CF2 on the fully Ge–H terminated Ge(110) surface, coverage 0.74 per nm², reacted: CHF2 (with H from the surface, on Ge)
functional: ωB97M-V//r2SCAN+rVV10
remark: not checked against measurements; other products may be lower
reactive adsorption energy relative to the gas-phase molecule (negative = exothermic): -2.45 eV

Ta [P42/mnm], S trapped at a vacancy, the lowest of the inequivalent Ta sites
functional: PBEsol on rescaled r2SCAN geometries
remark: not checked against measurements; includes the vacancy's move to another kind of site
common logarithm of the vacancy content per matrix atom that puts half of the S in S–vacancy complexes at 100 °C: -44.2
common logarithm of the vacancy content per matrix atom that puts half of the S in S–vacancy complexes at 400 °C: -24.7
common logarithm of the vacancy content per matrix atom that puts half of the S in S–vacancy complexes at 800 °C: -15.7